1. hexagonal Cu<sub>2</sub>NbN<sub>2</sub>Br in P-6m2: SevenNet-l3i5 (machine-learned potential) minimum optical phonon frequency ω<sub>min</sub> at the Γ point (imaginary modes negative) -74.77 cm^-1